Simulation summary

Ga on P's site in zinc-blende GaP (F-43m) (net spin 2 μB at charge 0 and 1 μB at charge -1) was studied in r2SCAN meta-GGA (remark: the spin is unsure; such values missed their lab check), where its reorganization energy in charge state 0, from the optimized geometry of charge state -1 equals 0.20 eV, its Huang–Rhys factor in charge state 0, starting from the geometry of charge state -1 equals 10, its effective harmonic phonon energy of the q = 0 potential energy curve in the 0/-1 configuration coordinate diagram equals 19 meV, its reorganization energy in charge state -1, from the optimized geometry of charge state 0 equals 0.24 eV, its Huang–Rhys factor in charge state -1, starting from the geometry of charge state 0 equals 11 and its effective harmonic phonon energy of the q = -1 potential energy curve in the 0/-1 configuration coordinate diagram equals 21 meV.
Within HISS, a defect pair of an O-site vacancy and W incorporated on the Hf sublattice in monoclinic HfO2 (P21/c, No. 14) (on the O site with 3 Hf neighbours at a mean 2.08 Å, net spin 2 μB at charge -2 and 1 μB at charge -3) (remark: the spin is unsure; such values missed their lab check) is found to have a reorganization energy in charge state -2, from the optimized geometry of charge state -3 of 0.85 eV, a Huang–Rhys factor in charge state -2, starting from the geometry of charge state -3 of 24, an effective harmonic phonon energy of the q = -2 potential energy curve in the -2/-3 configuration coordinate diagram of 28 meV, a reorganization energy in charge state -3, from the optimized geometry of charge state -2 of 0.83 eV, a Huang–Rhys factor in charge state -3, starting from the geometry of charge state -2 of 23 and an effective harmonic phonon energy of the q = -3 potential energy curve in the -2/-3 configuration coordinate diagram of 29 meV.
Within HSE06 hybrid DFT, Fe incorporated on the Sn sublattice in rutile SnO2 (net spin 3 μB at charge +1 and 4 μB at charge 0) (remark: a lower electronic state was found; such values missed their lab check) is found to have a reorganization energy in charge state +1, from the optimized geometry of charge state 0 of 0.76 eV, a Huang–Rhys factor in charge state +1, starting from the geometry of charge state 0 of 14, an effective harmonic phonon energy of the q = +1 potential energy curve in the +1/0 configuration coordinate diagram of 45 meV, a reorganization energy in charge state 0, from the optimized geometry of charge state +1 of 0.91 eV, a Huang–Rhys factor in charge state 0, starting from the geometry of charge state +1 of 16 and an effective harmonic phonon energy of the q = 0 potential energy curve in the +1/0 configuration coordinate diagram of 50 meV.
Within HISS, Ni incorporated on the La sublattice in hexagonal La2O3 (net spin 2 μB at charge -1 and 1 μB at charge -2, in a metastable form at charge -1) (remark: it has rearranged away from the named sites; such values missed their lab check) is found to have a reorganization energy in charge state -1, from the optimized geometry of charge state -2 of 1.26 eV, a Huang–Rhys factor in charge state -1, starting from the geometry of charge state -2 of 43, an effective harmonic phonon energy of the q = -1 potential energy curve in the -1/-2 configuration coordinate diagram of 25 meV, a reorganization energy in charge state -2, from the optimized geometry of charge state -1 of 1.27 eV, a Huang–Rhys factor in charge state -2, starting from the geometry of charge state -1 of 40 and an effective harmonic phonon energy of the q = -2 potential energy curve in the -1/-2 configuration coordinate diagram of 28 meV.
Ta at an interstitial site in alpha-Al2O3 (net spin 0 μB at charge +3 and 1 μB at charge +2, in a metastable form at charge +2) was studied in r2SCAN meta-GGA (remark: one charge is never the lowest (negative U); it has rearranged away from the named sites; such values missed their lab check), where its reorganization energy in charge state +3, from the optimized geometry of charge state +2 equals 1.18 eV, its Huang–Rhys factor in charge state +3, starting from the geometry of charge state +2 equals 19, its effective harmonic phonon energy of the q = +3 potential energy curve in the +3/+2 configuration coordinate diagram equals 52 meV, its reorganization energy in charge state +2, from the optimized geometry of charge state +3 equals 1.13 eV, its Huang–Rhys factor in charge state +2, starting from the geometry of charge state +3 equals 18 and its effective harmonic phonon energy of the q = +2 potential energy curve in the +3/+2 configuration coordinate diagram equals 52 meV.
O incorporated on the Sb sublattice in GaSb (net spin 1 μB at charge 0 and 0 μB at charge -1, in a metastable form at charge -1) was studied in HSE06 hybrid DFT (remark: one charge is never the lowest (negative U); such values missed their lab check), where its reorganization energy in charge state 0, from the optimized geometry of charge state -1 equals 0.34 eV, its Huang–Rhys factor in charge state 0, starting from the geometry of charge state -1 equals 34, its effective harmonic phonon energy of the q = 0 potential energy curve in the 0/-1 configuration coordinate diagram equals 10 meV, its reorganization energy in charge state -1, from the optimized geometry of charge state 0 equals 0.25 eV, its Huang–Rhys factor in charge state -1, starting from the geometry of charge state 0 equals 23 and its effective harmonic phonon energy of the q = -1 potential energy curve in the 0/-1 configuration coordinate diagram equals 11 meV.
A defect pair of P incorporated on the Si sublattice and P incorporated on the Si sublattice in quartz (SiO2) (P3221, No. 154) (net spin 1 μB at charge -1 and 0 μB at charge -2, in a metastable form at charge -2) was studied in HSE06 hybrid DFT (remark: one charge is never the lowest (negative U); it has rearranged away from the named sites; such values missed their lab check), where its reorganization energy in charge state -1, from the optimized geometry of charge state -2 equals 2.26 eV and its reorganization energy in charge state -2, from the optimized geometry of charge state -1 equals 2.46 eV.
Within DD-r2SCAN, Se incorporated on the O sublattice in cubic In2O3 (net spin 0 μB at charge +4 and 1 μB at charge +3) (remark: it has rearranged away from the named sites; one charge is never the lowest (negative U); from an extrapolated curve; such values missed their lab check) is found to have a reorganization energy in charge state +3, from the optimized geometry of charge state +4 of 1.85 eV and a Huang–Rhys factor in charge state +3, starting from the geometry of charge state +4 of 75.
Within HISS, C on Si's site next to interstitial Cr in diamond cubic Si (Fd-3m) (net spin 5 μB at charge +1 and 4 μB at charge 0, in a metastable form at charge +1) (remark: the pair isn't bound at some charges; a lower electronic state isn't ruled out; from an extrapolated curve; such values missed their lab check) is found to have a reorganization energy in charge state 0, from the optimized geometry of charge state +1 of 1.10 eV and a Huang–Rhys factor in charge state 0, starting from the geometry of charge state +1 of 56.
Within HISS, a defect pair of H at an interstitial site and substitutional As in C (Fd-3m, No. 227) (net spin 0 μB at charge +2 and 1 μB at charge +1) (remark: the pair isn't bound at some charges; such values missed their lab check) is found to have a reorganization energy in charge state +2, from the optimized geometry of charge state +1 of 0.52 eV, a Huang–Rhys factor in charge state +2, starting from the geometry of charge state +1 of 8.9, an effective harmonic phonon energy of the q = +2 potential energy curve in the +2/+1 configuration coordinate diagram of 58 meV, a reorganization energy in charge state +1, from the optimized geometry of charge state +2 of 2.34 eV, a Huang–Rhys factor in charge state +1, starting from the geometry of charge state +2 of 22 and an effective harmonic phonon energy of the q = +1 potential energy curve in the +2/+1 configuration coordinate diagram of 107 meV.
A defect pair of an Al-site vacancy and Si incorporated on the Al sublattice in AlN (net spin 1 μB at charge -1 and 0 μB at charge -2, in a metastable form at charge -1) was studied in DD-r2SCAN (remark: such values missed their lab check), where its reorganization energy in charge state -1, from the optimized geometry of charge state -2 equals 0.83 eV, its Huang–Rhys factor in charge state -1, starting from the geometry of charge state -2 equals 13, its effective harmonic phonon energy of the q = -1 potential energy curve in the -1/-2 configuration coordinate diagram equals 55 meV, its reorganization energy in charge state -2, from the optimized geometry of charge state -1 equals 0.89 eV, its Huang–Rhys factor in charge state -2, starting from the geometry of charge state -1 equals 14 and its effective harmonic phonon energy of the q = -2 potential energy curve in the -1/-2 configuration coordinate diagram equals 59 meV.
Within HISS, a defect pair of an As-site vacancy and Se incorporated on the As sublattice in GaAs (net spin 1 μB at charge +1 and 0 μB at charge 0) (remark: one charge is never the lowest (negative U); such values missed their lab check) is found to have a reorganization energy in charge state 0, from the optimized geometry of charge state +1 of 0.48 eV.